## Co2Pd (10-10) surface (P-62m, hexagonal), 7.8 Å thick film
HSE results
work function: 4.31 eV